DFT results

HSE06-D3(BJ)//r2SCAN+rVV10 predicts that the reaction Ta(NtBu)(NEt2)3 → Ta(NtBu)(NEt2)2* + NEt2* (dissociative adsorption) on bare α-Al2O3(0001) (1.37 nm² cell) (remark: not checked against measurements) has an initial-state adsorption energy ΔE_ads (negative if energetically favourable) of -4.53 eV, a reaction energy relative to the separated reactants of -3.98 eV and an energy of reaction from the separated reactants to the product, minimized over the sites tried of -4.97 eV. ωB97M-V//r2SCAN+rVV10 predicts that the etch step (*Ge)(*GeH)GeBr2 + Br2(g) → (*GeH)GeBr3 + *GeBr (Br2 breaking the Ge-Ge back bond; once the site has reacted with 1 HBr) on Ge(110) terminated with one H per outermost Ge atom (1.36 nm² cell) (remark: not checked against measurements) has an initial-state adsorption energy E_ads (negative values indicate binding) of -0.33 eV and a reaction energy from the separated reactants to the product of -3.12 eV. HSE06-D3(BJ)//r2SCAN+rVV10 gives the reaction H2S(g) → SH* + H* (dissociative adsorption) at neighbouring atoms of two dimers in one row (bare Si and bare Si) on otherwise H-terminated Si(001)-(2×1) (2.36 nm² cell) (remark: not checked against measurements) a binding energy before reaction (negative if bound) of -0.27 eV and a reaction energy relative to the separated reactants of -2.89 eV. r2SCAN+rVV10 gives the reaction CH3(g) + H* → CH4(g) (abstraction by a radical) at a surface C atom on H-covered C(110) diamond (1.07 nm² cell) (remark: not checked against measurements) a binding energy before reaction (negative if bound) of -0.14 eV, an overall reaction energy, from separated reactants to separated products of -0.49 eV, a ΔE_rxn from the separated reactants to the adsorbed products, prior to desorption of -0.65 eV and a desorption energy E_des (gaseous product) of 0.16 eV. r2SCAN+rVV10 predicts that the reaction AlMe3 → AlMe2* + Me* (dissociative adsorption) on uncovered monoclinic WO3(001) (1.08 nm² cell) (remark: not checked against measurements; charge probably enters the slab's conduction band, so it's sensitive to the k-mesh and method) has a binding energy before reaction (negative if bound) of -1.27 eV and a product energy referenced to the separated reactants, at the energetically preferred site found of -2.11 eV. HSE06-D3(BJ)//r2SCAN+rVV10 predicts that the ligand transfer F* + HCl → Cl* + HF, which hands Cl to the added Ga atom (originally bonded to 6 F) on GaF3(01-12) carrying one additional GaF3 formula unit (2.01 nm² cell) (remark: not checked against measurements) has an initial-state adsorption energy E_ads (negative values indicate binding) of -0.28 eV and an energy of reaction from isolated reactants to desorbed products, with the surface in its most stable structure found of -0.41 eV. r2SCAN+rVV10 gives the reaction O-Sn(NMe2)3* + H2S → O-Sn(NMe2)2(SH)* + HNMe2 (co-reactant's ligand exchange; following O-H* + Sn(NMe2)4 → O-Sn(NMe2)3* + HNMe2; the grafted Sn is bonded to one O of the surface) on α-cristobalite SiO2(101) at a hydroxyl coverage of 4.9 nm⁻² (one OH per silanol Si) (1.63 nm² cell) (remark: not checked against measurements) an initial-state adsorption energy ΔE_ads (negative if energetically favourable) of -0.55 eV, an energy of the separated products relative to the separated reactants of -0.66 eV, an energy of the adsorbed products relative to the separated reactants, prior to desorption of -0.85 eV and a desorption energy of the gaseous byproduct of 0.19 eV. RPBE//r2SCAN+rVV10 gives the reaction SiH2Cl2(g) → SiH2Cl* + Cl* (dissociative adsorption; SiH2Cl goes to the Ga adatom and Cl to the Ga rest atom) at an adatom and the nearest rest atom (bare Ga and bare Ga) on clean (2×2)-reconstructed GaN(0001) with gallium adatoms (1.05 nm² cell) (remark: not checked against measurements) a binding energy before reaction (negative if bound) of 0.34 eV and a product energy referenced to the separated reactants, at the energetically preferred site found of -0.77 eV. r2SCAN+rVV10 predicts that the ligand transfer F* + Si(CH3)3(NMe2) → NMe2* + SiF(CH3)3, which hands NMe2 to the added Al atom (originally bonded to 5 F) on α-AlF3(01-12) with an added AlF3 monomer (1.92 nm² cell) (remark: not checked against measurements) has an initial-state adsorption energy E_ads (negative values indicate binding) of -1.47 eV, a ΔE_rxn (separated reactants → adsorbed products, before desorption) of -0.78 eV and an energy of reaction from isolated reactants to desorbed products, with the surface in its most stable structure found of -0.75 eV. rev-vdW-DF2//r2SCAN+rVV10 predicts that the reaction NH2* + N2H4 → NHNH2* + NH3 (surface group's replacement) on amorphous Si2N2O with 1.7 NH2, 3.4 OH and 3.4 NH per nm² (1.18 nm² cell) (remark: not checked against measurements; one patch of a glass that a learned potential made) has an initial-state adsorption energy ΔE_ads (negative if energetically favourable) of -0.92 eV and a reaction energy ΔE at the best site sampled, with reactants and products at infinite separation of -0.37 eV. rev-vdW-DF2//r2SCAN+rVV10 gives the reaction NH3(g) + CH3* → NH2* + CH4(g) (exchange with a surface group; the molecule's H atom bonds to the surface group's C atom, and the rest of the molecule stays on the surface) at a surface B atom next to N on otherwise clean GaN(10-10) (a neighbouring N bears H, 1.32 nm² cell) (remark: not checked against measurements) a binding energy before reaction (negative if bound) of -1.51 eV, an overall reaction energy, from separated reactants to separated products of -0.63 eV, a ΔE_rxn from the separated reactants to the adsorbed products, prior to desorption of -0.85 eV and a desorption energy E_des (gaseous product) of 0.22 eV. RPBE//r2SCAN+rVV10 gives the reaction AlCl3 → AlCl2* + Cl* (dissociative adsorption) on clean (-111) face of m-HfO2 (1.31 nm² cell) (remark: not checked against measurements) an initial-state adsorption energy ΔE_ads (negative if energetically favourable) of -2.03 eV and a reaction energy relative to the separated reactants of -1.57 eV. rev-vdW-DF2//r2SCAN+rVV10 gives the reaction N-H* + SiHMe3 → N-SiMe3* + H2 (first ligand exchange) on β-Si3N4(0001) with NH2 at 6.0 × 10¹⁴ cm⁻² and NH at 6.0 × 10¹⁴ cm⁻² (1.50 nm² cell) (remark: not checked against measurements) an initial-state adsorption energy ΔE_ads (negative if energetically favourable) of -0.34 eV, an energy of the separated products relative to the separated reactants of -0.71 eV, an energy of the adsorbed products relative to the separated reactants, prior to desorption of -0.76 eV and a desorption energy of the gaseous byproduct of 0.05 eV. RPBE//r2SCAN+rVV10 gives the reaction SiH3CH3(g) → SiH2CH3* + H* (dissociative adsorption; SiH2CH3 goes to the C atom and H to the Si atom) at two bonded surface atoms (bare Si and bare C) on otherwise H-capped (11-20) surface of the 4H polytype of SiC (1.07 nm² cell) (remark: not checked against measurements) an initial-state adsorption energy ΔE_ads (negative if energetically favourable) of 0.10 eV and a reaction energy relative to the separated reactants of -1.65 eV. HSE06-D3(BJ)//r2SCAN+rVV10 with a ωB97M-V cluster correction predicts that the reaction NH3(g) → NH2* + H* (dissociative adsorption; NH2 goes to the Ge atom and H to the Sn atom) at the two atoms of one dimer (bare Ge and bare Sn) on otherwise H-terminated Ge(001)-(2×1) (2.56 nm² cell) (remark: not checked against measurements) has a binding energy before reaction (negative if bound) of -1.18 eV and a reaction energy relative to the separated reactants of -0.84 eV. r2SCAN+rVV10 predicts that the reaction SiH2Cl2(g) + H* → SiH2Cl* + HCl(g) (exchange with a surface group; the molecule's Cl atom bonds to the surface group's H atom, and the rest of the molecule stays on the surface) at a surface N atom on H-covered AlN(000-1) (H on three top atoms in four, 1.00 nm² cell) (remark: not checked against measurements) has an initial-state adsorption energy ΔE_ads (negative if energetically favourable) of -1.56 eV, an energy of the separated products relative to the separated reactants of 0.18 eV, an energy of the adsorbed products relative to the separated reactants, prior to desorption of -0.12 eV and a desorption energy of the gaseous byproduct of 0.29 eV. RPBE//r2SCAN+rVV10 predicts that the ligand transfer F* + Ga(NMe2)3 → NMe2* + GaF(NMe2)2, which hands NMe2 to a top La atom (originally bonded to 9 F) on LaF3 (0001) (1.33 nm² cell) (remark: not checked against measurements) has an initial-state adsorption energy E_ads (negative values indicate binding) of 0.34 eV, a net reaction energy including product desorption, relative to the separated reactants of 1.55 eV, a ΔE_rxn (separated reactants → adsorbed products, before desorption) of 1.50 eV and a desorption energy of the product molecule of 0.04 eV. rev-vdW-DF2//r2SCAN+rVV10 gives the etch step CCl4(g) → CCl3 (on 2 Ti) + Cl (on 1 Ti), where the CCl3 is held only through its Cl, with no bond from its C to the surface (CCl4 breaking its C-Cl bond) on bare (001) face of tetragonal-phase SrTiO3, terminated by a TiO2 plane (1.21 nm² cell) (remark: not checked against measurements) an initial-state adsorption energy E_ads (negative values indicate binding) of -0.55 eV, a reaction energy from the separated reactants to the product of 0.40 eV and a relative energy of the most energetically favourable product found for the same dissociation (separated reactants taken as zero, bonding possibly unlike that in the equation) of -2.46 eV. rev-vdW-DF2//r2SCAN+rVV10 predicts that the reaction O-H* + TiCl4 → O-TiCl3* + HCl (first ligand exchange) on hydroxylated bixbyite Y2O3(111), with 3.1 bridging OH per nm² (1.94 nm² cell) (remark: not checked against measurements) has a binding energy before reaction (negative if bound) of -2.67 eV, an overall reaction energy at the best site found, separated reactants to separated products of -1.65 eV and a ΔE_rxn from the separated reactants to the adsorbed products, prior to desorption of -1.95 eV. HSE06-D3(BJ)//r2SCAN+rVV10 predicts that the reaction H2(g) + CH3* → H* + CH4(g) (exchange with a surface group; the molecule's H atom bonds to the surface group's C atom, and the rest of the molecule stays on the surface) at a surface In atom on otherwise bare InP(111)A-(2 × 2) surface (a neighbouring P bears H, 1.80 nm² cell) (remark: not checked against measurements) has a binding energy before reaction (negative if bound) of -0.09 eV, an overall reaction energy, from separated reactants to separated products of -0.44 eV, a ΔE_rxn from the separated reactants to the adsorbed products, prior to desorption of -0.64 eV and a desorption energy E_des (gaseous product) of 0.20 eV. RPBE//r2SCAN+rVV10 predicts that the reaction O-H* + SiH3(NiPr2) → O-SiH3* + HNiPr2 (first ligand exchange) on β-Ga2O3(010) slab hydroxylated with 5.8 terminal and 5.8 bridging OH per nm² (1.37 nm² cell) (remark: not checked against measurements) has an initial-state adsorption energy ΔE_ads (negative if energetically favourable) of 0.40 eV and a reaction energy ΔE at the best site sampled, with reactants and products at infinite separation of -0.65 eV. r2SCAN+rVV10 gives the etch step *AsH + HF(g) → F (on 1 Ga) + *AsH-H (HF splitting its H-F bond; once the site has reacted with 1 HF) on (110) face of In0.5Ga0.5As with no preadsorbed species (1.46 nm² cell) (remark: not checked against measurements; the alloy is an ordered stand-in) a binding energy of the reactant to the surface (negative if bound) of -1.11 eV and a reaction energy from separated reactants to product of -0.07 eV. HSE06-D3(BJ)//r2SCAN+rVV10 predicts that the reaction GaCl3(g) → GaCl2* + Cl* (dissociative adsorption; GaCl2 goes to the Sb atom and Cl to the Al atom) at two bonded surface atoms (bare Al and bare Sb) on clean AlSb(110) surface (1.61 nm² cell) (remark: not checked against measurements) has a binding energy before reaction (negative if bound) of -2.75 eV. RPBE//r2SCAN+rVV10 gives the etch step (*Ge)(*Si)SiCl2 + Cl2(g) → (*Ge)SiCl3 + *SiCl (Cl2 breaking the Si-Si back bond; once the site has reacted with 1 Cl2) on Si0.5Ge0.5(100) (2×1) reconstruction with one Cl on each atom of the dimers (1.22 nm² cell) (remark: not checked against measurements; includes the strain of a crowded layer; one random arrangement of the alloy) an initial-state adsorption energy E_ads (negative values indicate binding) of 0.10 eV and a reaction energy from the separated reactants to the product of -1.49 eV. rev-vdW-DF2//r2SCAN+rVV10 gives the ligand transfer F* + AlCl(CH3)2 → Cl* + AlF(CH3)2, which hands Cl to a top Zr atom (originally bonded to 6 F) on β-ZrF4(-111) slab (1.80 nm² cell) (remark: not checked against measurements) an initial-state adsorption energy E_ads (negative values indicate binding) of -1.05 eV, a net reaction energy including product desorption, relative to the separated reactants of 0.05 eV, a ΔE_rxn (separated reactants → adsorbed products, before desorption) of -1.11 eV and a desorption energy of the product molecule of 1.16 eV.